Relaxed structures from a DFT study of interstitial H near the interface of SiO2 on Ge(001)

They can include metastable forms and reference structures, such as a clean host or a free molecule. Learned potentials proposed many of the starting structures, and made any amorphous part.

A periodic cell (Ge96H5O71Si30, charge -1), relaxed in r2SCAN:
202
Lattice="11.3532 0 0 0 11.3532 0 -0.0758 -0.4005 28.642" pbc="T T T"
Ge 2.934 1.624 0.393
O 0.009 5.666 0.394
O 5.877 11.029 0.503
Ge 9.758 10.148 0.692
Ge 7.014 6.777 0.822
Ge 10.436 4.232 0.935
Ge 3.708 3.849 1.039
Ge 6.728 1.109 1.118
Ge 4.606 9.95 1.105
Ge 1.111 6.804 1.186
Ge 0.285 2.458 2.19
Ge 8.529 5.377 2.157
Ge 11.138 8.601 2.164
Ge 2.949 -0.005 2.251
Ge 8.476 -0.007 2.384
Ge 5.473 2.787 2.375
Ge 5.712 8.233 2.351
Ge 2.636 5.457 2.509
Ge 9.795 7.032 3.596
Ge 1.327 9.942 3.567
Ge 9.925 1.465 3.698
Ge 7.039 4.148 3.691
Ge 4.164 6.936 3.737
Ge 7.081 9.793 3.73
Ge 4.197 1.329 3.86
Ge 1.211 4.043 3.855
Ge 2.723 8.461 5.039
Ge 11.283 -0.046 5.086
Ge 8.423 2.745 5.144
Ge 5.614 5.557 5.139
Ge 11.211 5.631 5.108
Ge 8.46 8.386 5.149
Ge 2.737 2.731 5.238
Ge 5.635 11.216 5.164
Ge 9.818 4.205 6.548
Ge 1.321 7.029 6.515
Ge 4.154 9.813 6.53
Ge 9.901 9.833 6.523
Ge 1.328 1.295 6.598
Ge 7.039 1.307 6.573
Ge 4.203 4.147 6.585
Ge 7.02 6.984 6.558
Ge 11.26 2.769 7.943
Ge 2.756 5.594 7.941
Ge 5.581 8.396 7.942
Ge 5.606 2.716 7.998
Ge 8.421 5.581 8.001
Ge 11.284 8.426 7.983
Ge 2.754 11.228 7.982
Ge 8.466 11.235 7.955
Ge 4.174 1.293 9.401
Ge 9.864 1.337 9.355
Ge 7.021 4.148 9.412
Ge 1.344 4.161 9.378
Ge 4.178 6.991 9.378
Ge 9.851 6.999 9.41
Ge 1.336 9.838 9.419
Ge 7.005 9.818 9.355
Ge 5.597 -0.136 10.801
Ge 11.264 -0.051 10.799
Ge 2.75 2.715 10.807
Ge 8.449 2.71 10.796
Ge 5.586 5.565 10.806
Ge 11.284 5.567 10.812
Ge 2.779 8.415 10.795
Ge 8.406 8.425 10.808
Ge 7.035 1.273 12.199
Ge 4.192 4.117 12.214
Ge 9.881 4.099 12.218
Ge 1.369 7.009 12.197
Ge 6.986 6.997 12.237
Ge 9.805 9.906 12.188
Ge 1.335 1.315 12.27
Ge 4.178 9.815 12.252
Ge 11.279 8.514 13.505
Ge 5.634 2.665 13.607
Ge 8.431 5.525 13.564
Ge 2.785 5.553 13.597
Ge 2.733 -0.144 13.682
Ge 8.393 -0.098 13.714
Ge 11.273 2.707 13.724
Ge 5.556 8.392 13.706
Ge 9.906 7.004 14.812
Ge 4.175 1.287 15.047
Ge 7.063 4.081 15.005
Ge 1.325 4.233 15.072
Ge 4.12 6.968 15.118
Ge 1.326 9.775 15.12
Ge 6.96 9.801 15.149
Ge 9.833 1.288 15.18
Ge 0.358 6.195 16.21
Ge 3.035 3.024 16.303
Ge 5.471 5.317 16.341
Ge 8.681 8.472 16.274
Ge 8.774 3.079 16.443
Ge 2.213 7.868 16.366
Ge 5.519 -0.107 16.54
Ge 11 10.922 16.525
H 9.848 4.152 16.611
O 4.205 4.215 16.919
O 9.943 9.548 16.855
O 6.634 0.981 17.386
O 2.433 2.332 17.835
O 6.458 5.691 17.787
O 10.838 6.053 17.768
O 8.252 7.674 17.785
H 2.497 8.2 17.829
O 4.579 10.444 17.846
O 8.358 2.725 18.143
O 5.679 8.093 18.147
O 11.283 -0.018 18.24
Si 6.921 7.089 18.466
Si 7.032 1.938 18.628
O 1.263 4.513 18.729
Si 5.149 9.392 18.946
O 5.853 2.969 18.986
Si 2.198 3.265 19.128
Si 0.132 5.576 19.166
O 8.931 10.59 19.348
Si 10.535 10.724 19.547
O 3.546 3.905 19.717
O 6.389 10.005 19.756
O 0.805 6.857 19.897
O 11.035 9.23 19.908
O 7.268 1.109 19.989
O 4.035 8.901 19.992
O 10.385 4.875 20.102
O 7.253 7.015 20.07
Si 5.068 3.727 20.153
Si 7.62 10.908 20.229
O 1.55 2.406 20.335
O 5.593 5.204 20.457
O 10.834 0.346 20.803
Si 0.479 8.167 20.789
O 9.539 2.607 21.224
Si 6.872 5.864 21.158
Si 9.565 4.223 21.324
O 8.06 4.78 21.272
O 1.839 8.87 21.322
Si 3.381 8.394 21.373
O 3.361 6.766 21.478
O 5.15 2.964 21.582
O 1.661 4.538 21.838
O 7.862 10.637 21.796
Si 10.429 1.434 21.918
Si 1.6 2.892 21.885
O 11.049 7.644 22.115
Si 2.664 5.676 22.468
O 0.357 2.157 22.587
O 4.158 9.069 22.621
O 2.888 2.408 22.715
O 10.303 4.594 22.721
O 6.468 6.361 22.655
Si 4.255 3.251 22.904
O 9.651 0.671 23.116
O 3.867 4.814 23.14
Si 8.163 0.054 23.188
O 7.151 1.294 23.402
O 1.768 6.554 23.49
O 4.842 0.126 23.587
Si 0.36 7.371 23.577
Si 4.32 9.993 23.945
O 8.326 5.341 24.131
O 5.068 2.702 24.164
Si 9.908 5.119 24.196
Si 7.051 6.302 24.181
O 0.621 8.809 24.242
Si 5.781 1.259 24.255
O 7.934 10.355 24.387
O 10.688 6.508 24.468
O 7.515 7.794 24.553
O 2.874 10.178 24.627
O 5.46 9.363 24.918
Si 7.063 9.222 25.148
Si 1.592 9.491 25.325
O 10.218 4.086 25.398
O 6.127 5.697 25.386
O 6.089 0.99 25.823
O 8.31 2.401 26.095
O 0.707 10.552 26.169
O 2.18 8.341 26.298
Si 9.222 3.65 26.61
H 9.669 8.032 26.68
O 7.458 9.258 26.72
Si 6.885 2.029 26.79
Si 6.556 4.959 26.793
O 6.026 3.422 26.852
O 8.185 4.888 26.913
Si 8.622 8.528 27.604
Si 0.718 10.91 27.763
O 1.475 0.966 27.941
Si 2.44 8.429 27.89
O 9.973 3.218 27.952
H 4.029 0.82 28.104
O 5.975 5.751 28.085
O 7.192 1.43 28.236
O 3.962 8.852 28.206
H 4.196 4.066 28.414
O 10.639 -0.337 28.484
O 2.065 7.003 28.513
O 8.084 7.355 28.549
O 1.484 9.635 28.476

A periodic cell (Ge96H5O71Si30, charge -1), relaxed in r2SCAN:
202
Lattice="11.3532 0 0 0 11.3532 0 -0.0758 -0.4005 28.642" pbc="T T T"
O 11.256 5.666 0.377
Ge 9.772 10.111 0.685
Ge 4.612 10.367 0.739
Ge 6.92 6.914 0.763
Ge 10.222 4.345 0.925
Ge 3.661 3.698 1.039
Ge 6.464 0.856 1.072
Ge 1.988 1.878 1.116
Ge 1.078 6.797 1.054
Ge 8.405 5.509 2.15
Ge 5.665 8.545 2.16
Ge 11.174 8.585 2.15
Ge 2.943 -0.029 2.3
Ge 8.414 -0.007 2.286
Ge 5.493 2.712 2.326
Ge 0.07 2.776 2.34
Ge 2.74 5.545 2.343
Ge 7.011 4.138 3.636
Ge 9.812 7.048 3.585
Ge 4.25 7.052 3.586
Ge 1.377 9.888 3.58
Ge 9.908 1.36 3.667
Ge 7.122 9.806 3.716
Ge 1.359 4.208 3.848
Ge 4.216 1.324 3.872
Ge 2.777 8.432 5.02
Ge 8.459 2.758 5.08
Ge 5.629 5.608 5.053
Ge 11.236 5.664 5.103
Ge 8.483 8.397 5.14
Ge 11.331 11.273 5.071
Ge 2.78 2.756 5.224
Ge 5.677 11.221 5.152
Ge 7.079 1.322 6.541
Ge 4.24 4.199 6.546
Ge 9.846 4.205 6.515
Ge 1.365 7.042 6.51
Ge 7.032 6.99 6.528
Ge 4.184 9.82 6.508
Ge 9.923 9.838 6.516
Ge 1.342 1.32 6.566
Ge 2.78 -0.107 7.948
Ge 8.492 -0.104 7.94
Ge 11.277 2.775 7.929
Ge 2.783 5.601 7.935
Ge 5.604 8.406 7.926
Ge 5.647 2.748 7.955
Ge 8.442 5.589 7.965
Ge 11.32 8.44 7.971
Ge 9.887 1.343 9.347
Ge 7.031 9.826 9.338
Ge 4.21 1.311 9.363
Ge 1.369 4.164 9.362
Ge 7.053 4.161 9.395
Ge 4.204 7.002 9.368
Ge 9.879 7.003 9.385
Ge 1.37 9.857 9.402
Ge 5.624 -0.122 10.78
Ge 11.291 -0.046 10.788
Ge 2.783 2.719 10.787
Ge 8.472 2.718 10.786
Ge 5.614 5.574 10.792
Ge 11.309 5.571 10.796
Ge 2.804 8.428 10.783
Ge 8.434 8.43 10.789
Ge 7.058 1.281 12.191
Ge 4.217 4.125 12.202
Ge 9.906 4.104 12.208
Ge 1.39 7.018 12.183
Ge 7.014 7.004 12.225
Ge 4.204 9.828 12.237
Ge 9.832 9.908 12.178
Ge 1.363 1.322 12.255
Ge 11.297 8.513 13.502
Ge 5.655 2.675 13.601
Ge 8.457 5.531 13.556
Ge 2.806 5.562 13.586
Ge 2.755 -0.139 13.671
Ge 8.42 -0.094 13.705
Ge 11.3 2.711 13.716
Ge 5.581 8.403 13.694
Ge 9.925 7.006 14.818
Ge 4.189 1.298 15.039
Ge 7.09 4.088 14.999
Ge 1.343 4.247 15.067
Ge 4.146 6.975 15.11
Ge 1.349 9.775 15.108
Ge 6.985 9.808 15.142
Ge 9.864 1.285 15.179
Ge 0.374 6.202 16.229
Ge 3.051 3.037 16.297
Ge 5.5 5.327 16.341
Ge 8.692 8.469 16.281
Ge 8.802 3.082 16.434
Ge 2.237 7.872 16.362
Ge 5.54 -0.095 16.523
Ge 11.027 10.909 16.528
H 9.878 4.153 16.604
O 9.967 9.537 16.849
O 4.228 4.225 16.903
O 6.642 1.003 17.371
O 2.435 2.361 17.831
O 6.473 5.694 17.8
O 10.853 6.076 17.791
O 8.264 7.681 17.799
H 2.522 8.213 17.823
O 4.599 10.449 17.823
O 8.383 2.727 18.134
O -0.023 -0.07 18.249
O 5.693 8.092 18.154
Si 6.935 7.092 18.484
Si 7.047 1.956 18.615
O 1.258 4.532 18.758
Si 5.159 9.401 18.932
O 5.881 3.004 18.969
Si 2.213 3.292 19.129
Si 0.126 5.591 19.199
O 8.944 10.617 19.322
Si 10.547 10.719 19.556
O 3.567 3.951 19.683
O 6.399 10.014 19.745
O 7.268 1.12 19.975
O 0.779 6.867 19.956
O 4.025 8.919 19.962
O 10.999 9.229 19.993
Si 5.082 3.747 20.136
O 10.38 4.878 20.131
O 7.262 7.018 20.092
Si 7.632 10.922 20.207
O 1.599 2.42 20.345
O 5.605 5.213 20.489
O 10.851 0.374 20.783
Si 0.475 8.176 20.859
O 9.534 2.608 21.25
Si 6.881 5.876 21.193
O 8.063 4.787 21.31
Si 3.392 8.4 21.348
O 1.852 8.887 21.339
Si 9.566 4.224 21.358
O 3.363 6.773 21.449
O 5.135 2.943 21.542
O 7.89 10.644 21.77
Si 10.446 1.438 21.919
Si 1.618 2.906 21.895
O 1.674 4.553 21.85
O 11.089 7.663 22.215
Si 2.692 5.688 22.462
O 0.371 2.169 22.582
O 4.214 9.056 22.579
O 2.897 2.429 22.743
O 6.481 6.367 22.695
O 10.295 4.583 22.761
Si 4.274 3.261 22.881
O 9.692 0.642 23.113
O 3.909 4.828 23.107
Si 8.197 0.043 23.169
O 4.885 0.152 23.445
O 7.208 1.303 23.386
O 1.835 6.564 23.517
Si 0.417 7.354 23.667
Si 4.327 10.045 23.858
O 5.122 2.721 24.122
Si 5.805 1.263 24.177
Si 9.919 5.096 24.247
O 8.354 5.407 24.186
Si 7.028 6.292 24.238
O 0.668 8.764 24.389
O 7.941 10.33 24.352
O 10.773 6.436 24.539
O 2.856 10.272 24.464
O 7.415 7.795 24.656
O 5.424 9.464 24.917
Si 7.021 9.27 25.158
Si 1.704 9.557 25.339
O 10.156 4.008 25.423
O 6.108 5.622 25.412
O 6.037 0.931 25.746
O 8.259 2.292 26.155
O 0.841 10.62 26.201
O 2.479 8.508 26.288
Si 9.16 3.561 26.633
H 9.624 8.172 26.566
O 7.402 9.38 26.74
Si 6.803 1.921 26.795
Si 6.503 4.877 26.831
O 5.978 3.333 26.881
O 8.13 4.793 26.942
H 4.86 10.834 27.187
Si 8.592 8.572 27.549
Si 0.801 10.891 27.808
Si 2.443 8.352 27.898
O 4.176 10.938 27.86
O 9.908 3.153 27.994
O 1.512 0.956 28.096
O 5.912 5.643 28.134
O 7.003 1.177 28.185
H 3.895 3.628 28.231
O 1.716 6.942 28.176
O 8.015 7.295 28.321
O 10.69 -0.397 28.49
O 1.531 9.589 28.491
O 3.872 8.397 28.619

A periodic cell (Ge96H5O71Si30, charge -1), relaxed in r2SCAN:
202
Lattice="11.3532 0 0 0 11.3532 0 -0.0758 -0.4005 28.642" pbc="T T T"
Ge 3.965 3.007 0.343
O 11.349 5.744 0.446
O 5.755 11.097 0.431
Ge 9.812 10.009 0.709
Ge 6.871 6.833 0.83
Ge 10.305 4.402 0.919
Ge 1.958 1.823 1.032
Ge 6.777 1.041 1.087
Ge 4.51 10.02 1.071
Ge 1.266 6.72 1.244
Ge 8.434 5.483 2.164
Ge 11.234 8.527 2.168
Ge 5.463 2.703 2.254
Ge 0.118 2.801 2.334
Ge 2.972 5.351 2.313
Ge 8.495 11.236 2.334
Ge 2.818 11.292 2.337
Ge 5.598 8.306 2.376
Ge 6.965 4.142 3.615
Ge 9.82 7.039 3.597
Ge 9.922 1.372 3.663
Ge 7.069 9.778 3.732
Ge 1.314 9.863 3.668
Ge 4.189 1.31 3.82
Ge 1.421 4.236 3.838
Ge 4.083 6.966 3.766
Ge 11.295 -0.062 5.116
Ge 8.423 2.754 5.062
Ge 5.598 5.584 5.107
Ge 11.228 5.626 5.1
Ge 8.463 8.377 5.144
Ge 2.731 8.465 5.131
Ge 2.763 2.736 5.217
Ge 5.635 11.223 5.152
Ge 7.061 1.309 6.536
Ge 9.82 4.198 6.515
Ge 1.321 7.016 6.541
Ge 7.023 6.973 6.546
Ge 9.89 9.827 6.531
Ge 1.341 1.318 6.588
Ge 4.224 4.152 6.572
Ge 4.161 9.844 6.562
Ge 11.257 2.772 7.93
Ge 2.766 5.579 7.944
Ge 5.59 8.398 7.936
Ge 2.76 -0.095 7.994
Ge 5.635 2.722 7.976
Ge 8.428 5.576 7.983
Ge 11.286 8.424 7.991
Ge 8.466 11.237 7.95
Ge 9.871 1.335 9.347
Ge 4.193 1.31 9.397
Ge 1.347 4.156 9.373
Ge 7.036 4.151 9.407
Ge 4.186 6.99 9.372
Ge 9.853 6.993 9.406
Ge 1.346 9.845 9.415
Ge 7.01 9.817 9.352
Ge 5.604 -0.133 10.795
Ge 11.27 -0.053 10.793
Ge 2.764 2.724 10.805
Ge 8.461 2.71 10.79
Ge 5.595 5.567 10.8
Ge 11.294 5.567 10.807
Ge 2.788 8.416 10.788
Ge 8.412 8.424 10.803
Ge 7.044 1.274 12.193
Ge 4.201 4.124 12.215
Ge 9.893 4.099 12.212
Ge 1.378 7.01 12.192
Ge 6.994 6.999 12.234
Ge 4.189 9.815 12.245
Ge 9.814 9.904 12.184
Ge 1.346 1.315 12.258
Ge 11.286 8.511 13.5
Ge 5.643 2.668 13.602
Ge 8.443 5.527 13.556
Ge 2.797 5.559 13.598
Ge 2.742 -0.145 13.67
Ge 8.402 -0.098 13.707
Ge 11.287 2.708 13.717
Ge 5.567 8.397 13.707
Ge 9.913 7.004 14.812
Ge 4.18 1.286 15.037
Ge 7.077 4.083 14.998
Ge 1.337 4.234 15.069
Ge 4.134 6.971 15.122
Ge 1.339 9.771 15.104
Ge 6.973 9.806 15.15
Ge 9.845 1.285 15.169
Ge 0.368 6.196 16.209
Ge 3.047 3.024 16.298
Ge 5.492 5.32 16.342
Ge 8.689 8.473 16.279
Ge 8.789 3.078 16.431
Ge 2.224 7.871 16.364
Ge 5.524 -0.101 16.534
Ge 11.017 10.917 16.505
H 9.867 4.147 16.596
O 9.966 9.54 16.846
O 4.228 4.209 16.902
O 6.62 1.006 17.379
O 2.456 2.336 17.837
O 6.473 5.685 17.797
O 10.846 6.049 17.765
O 8.256 7.683 17.795
H 2.502 8.212 17.826
O 4.586 10.438 17.834
O 8.37 2.729 18.13
O 5.676 8.078 18.149
O -0.031 -0.021 18.215
Si 6.928 7.087 18.476
Si 7.04 1.955 18.621
O 1.245 4.487 18.744
Si 5.165 9.392 18.935
O 5.877 2.996 18.996
Si 2.224 3.27 19.13
Si 0.139 5.58 19.168
O 8.961 10.616 19.307
Si 10.564 10.737 19.522
O 3.566 3.958 19.679
O 6.427 10.005 19.709
O 0.83 6.867 19.875
O 11.051 9.243 19.901
O 7.28 1.114 19.975
O 4.067 8.919 20.006
O 10.386 4.914 20.121
O 7.257 7.019 20.083
Si 5.073 3.746 20.155
Si 7.648 10.914 20.191
O 1.633 2.39 20.352
O 5.604 5.212 20.496
O 10.859 0.373 20.767
Si 0.5 8.174 20.771
O 9.556 2.627 21.216
Si 6.883 5.879 21.186
Si 9.577 4.242 21.339
O 8.07 4.795 21.301
O 1.857 8.878 21.308
Si 3.4 8.405 21.377
O 3.38 6.777 21.484
O 5.116 2.954 21.569
O 1.693 4.538 21.83
O 7.895 10.628 21.754
Si 10.448 1.446 21.894
Si 1.632 2.892 21.898
O 11.069 7.643 22.093
Si 2.686 5.68 22.469
O 0.371 2.166 22.572
O 4.166 9.077 22.633
O 10.315 4.601 22.74
O 6.485 6.379 22.686
O 2.892 2.421 22.778
Si 4.269 3.257 22.919
Si 8.19 0.045 23.146
O 9.675 0.666 23.082
O 3.89 4.824 23.148
O 7.176 1.285 23.358
O 1.775 6.548 23.486
O 4.857 0.14 23.578
Si 0.376 7.381 23.559
Si 4.34 10.009 23.951
Si 5.821 1.261 24.233
O 5.12 2.712 24.157
Si 9.92 5.145 24.208
O 8.335 5.346 24.159
Si 7.053 6.3 24.219
O 0.656 8.824 24.203
O 7.964 10.338 24.335
O 10.691 6.541 24.457
O 7.514 7.786 24.616
O 2.9 10.191 24.646
O 5.487 9.388 24.921
Si 7.089 9.246 25.148
Si 1.619 9.474 25.313
O 10.242 4.132 25.425
O 6.129 5.675 25.417
O 6.159 0.97 25.791
O 8.36 2.407 26.09
O 0.723 10.513 26.174
O 2.196 8.296 26.258
Si 9.235 3.674 26.617
H 9.613 7.935 26.676
O 7.516 9.35 26.709
Si 6.943 1.992 26.783
Si 6.545 4.927 26.825
O 6.065 3.373 26.863
O 8.179 4.887 26.949
Si 8.598 8.502 27.594
Si 0.708 10.798 27.777
Si 2.427 8.342 27.859
O 1.508 0.814 28.023
H 4.362 1.552 27.964
O 9.995 3.258 27.967
O 5.902 5.65 28.128
O 7.282 1.37 28.215
O 3.926 8.836 28.197
H 3.687 3.951 28.322
O 2.081 6.907 28.455
O 7.902 7.37 28.475
O 1.418 9.488 28.465
O 10.636 10.933 28.513

A periodic cell (Ge96H5O71Si30, charge +1), relaxed in r2SCAN:
202
Lattice="11.3532 0 0 0 11.3532 0 -0.0758 -0.4005 28.642" pbc="T T T"
O 5.892 10.98 0.206
O 0.023 5.654 0.292
Ge 9.838 10.078 0.735
Ge 6.963 6.832 0.776
Ge 10.319 4.341 0.852
Ge 6.758 1.037 0.979
Ge 3.658 3.665 0.983
Ge 4.581 9.982 0.968
Ge 2.015 1.83 1.068
Ge 1.177 6.753 1.068
Ge 8.499 5.459 2.118
Ge 11.228 8.513 2.149
Ge 0.087 2.719 2.289
Ge 5.48 2.673 2.271
Ge 5.686 8.297 2.301
Ge 2.935 11.283 2.298
Ge 8.46 11.271 2.328
Ge 2.743 5.442 2.381
Ge 7.059 4.075 3.584
Ge 9.853 6.994 3.585
Ge 1.398 9.824 3.595
Ge 9.943 1.325 3.673
Ge 4.213 6.903 3.689
Ge 7.104 9.749 3.725
Ge 4.265 1.252 3.846
Ge 1.357 4.106 3.856
Ge 8.478 2.71 5.076
Ge 5.669 5.495 5.075
Ge 11.258 5.596 5.107
Ge 8.505 8.339 5.127
Ge 2.778 8.369 5.058
Ge -0.002 11.22 5.077
Ge 2.808 2.676 5.211
Ge 5.689 11.165 5.174
Ge 7.1 1.274 6.544
Ge 9.859 4.155 6.52
Ge 7.056 6.929 6.522
Ge 1.366 6.974 6.53
Ge 4.194 9.763 6.526
Ge 9.933 9.785 6.514
Ge 1.368 1.261 6.57
Ge 4.255 4.113 6.556
Ge 11.296 2.723 7.926
Ge 2.804 5.54 7.938
Ge 5.623 8.344 7.926
Ge 8.509 11.198 7.943
Ge 5.661 2.684 7.971
Ge 8.459 5.537 7.973
Ge 11.322 8.383 7.977
Ge 2.789 11.189 7.963
Ge 9.901 1.296 9.347
Ge 7.043 9.775 9.338
Ge 4.218 1.255 9.374
Ge 1.383 4.112 9.366
Ge 7.062 4.114 9.402
Ge 4.217 6.949 9.371
Ge 9.885 6.953 9.395
Ge 1.374 9.802 9.409
Ge 11.299 -0.092 10.789
Ge 2.794 2.672 10.794
Ge 8.485 2.674 10.787
Ge 5.625 5.531 10.8
Ge 11.322 5.525 10.799
Ge 2.815 8.377 10.786
Ge 8.441 8.383 10.795
Ge 5.632 11.18 10.785
Ge 7.059 1.245 12.191
Ge 4.225 4.085 12.207
Ge 9.916 4.064 12.209
Ge 1.398 6.974 12.191
Ge 7.018 6.968 12.237
Ge 4.212 9.781 12.243
Ge 9.836 9.868 12.177
Ge 1.367 1.279 12.257
Ge 11.305 8.479 13.5
Ge 5.663 2.644 13.61
Ge 2.816 5.52 13.593
Ge 8.466 5.493 13.557
Ge 2.76 -0.181 13.668
Ge 8.419 -0.131 13.697
Ge 11.307 2.675 13.717
Ge 5.59 8.372 13.714
Ge 9.923 6.98 14.812
Ge 4.182 1.268 15.03
Ge 7.1 4.061 15.01
Ge 1.35 4.207 15.073
Ge 4.149 6.938 15.118
Ge 1.353 9.742 15.11
Ge 9.854 1.253 15.162
Ge 6.99 9.795 15.161
Ge 0.372 6.168 16.211
Ge 3.054 2.998 16.314
Ge 8.698 8.445 16.288
Ge 8.803 3.041 16.445
Ge 5.51 5.3 16.356
Ge 2.236 7.836 16.362
Ge 5.529 -0.095 16.532
Ge 11.018 10.89 16.504
H 9.895 4.098 16.606
O 9.986 9.5 16.85
O 4.258 4.168 16.89
O 6.559 1.043 17.412
O 6.45 5.679 17.832
O 10.833 6.024 17.756
O 8.254 7.657 17.8
H 2.523 8.175 17.822
O 4.57 10.428 17.8
O 2.462 2.345 17.863
O 8.375 2.7 18.142
O 5.678 8.086 18.149
O 11.283 -0.013 18.209
Si 6.919 7.088 18.491
Si 7.023 1.975 18.652
O 1.205 4.471 18.785
Si 5.135 9.396 18.918
O 5.911 3.062 19.053
Si 2.232 3.289 19.152
Si 0.101 5.575 19.177
O 8.91 10.62 19.305
Si 10.515 10.754 19.514
O 3.568 4.03 19.649
O 6.368 10.02 19.732
O 0.775 6.876 19.877
O 10.994 9.261 19.907
O 7.249 1.12 20.003
O 4.007 8.927 19.96
O 10.333 4.931 20.134
O 7.241 7.044 20.103
Si 5.055 3.799 20.18
Si 7.603 10.916 20.198
O 1.696 2.403 20.397
O 5.574 5.255 20.591
O 10.802 0.411 20.748
Si 0.443 8.187 20.764
Si 6.865 5.937 21.235
O 9.5 2.66 21.264
Si 3.345 8.428 21.334
O 1.803 8.894 21.298
Si 9.541 4.275 21.369
O 8.039 4.844 21.379
O 3.349 6.807 21.473
O 5.03 2.977 21.581
O 7.856 10.613 21.768
Si 10.413 1.469 21.893
Si 1.616 2.92 21.932
O 1.668 4.57 21.854
O 11.02 7.664 22.099
Si 2.657 5.725 22.474
O 0.337 2.188 22.568
O 4.113 9.134 22.584
O 6.498 6.492 22.74
O 10.288 4.648 22.765
O 2.843 2.482 22.878
Si 4.225 3.315 22.945
Si 8.167 0.059 23.133
O 9.655 0.659 23.086
O 3.868 4.887 23.171
O 7.159 1.3 23.346
O 4.809 0.214 23.503
O 1.758 6.619 23.484
Si 0.349 7.429 23.555
Si 4.234 10.106 23.861
Si 5.785 1.308 24.182
O 5.124 2.774 24.16
Si 9.917 5.199 24.228
O 8.339 5.46 24.23
O 0.579 8.888 24.2
Si 7.015 6.342 24.279
O 7.908 10.359 24.363
O 10.698 6.586 24.495
O 2.804 10.312 24.557
O 7.381 7.832 24.827
O 5.352 9.491 24.902
Si 6.93 9.333 25.104
Si 1.57 9.556 25.265
O 10.228 4.163 25.434
O 6.095 5.646 25.441
O 6.11 0.965 25.747
O 8.318 2.422 26.007
O 2.213 8.381 26.18
O 0.714 10.577 26.191
H 9.417 8.344 26.43
Si 9.212 3.656 26.586
Si 6.918 1.994 26.714
Si 6.52 4.897 26.839
O 7.267 9.542 26.807
O 6.024 3.346 26.886
O 8.151 4.848 26.978
H 6.604 9.985 27.441
Si 8.578 8.636 27.604
Si 2.453 8.361 27.771
Si 0.778 10.844 27.789
O 9.949 3.167 27.93
O 1.622 0.842 28.045
O 7.306 1.307 28.113
O 3.978 8.782 28.114
H 3.891 3.613 28.18
O 5.906 5.622 28.163
O 2.079 6.912 28.341
O 7.878 7.389 28.28
O 1.492 9.511 28.441
O 10.713 -0.385 28.553
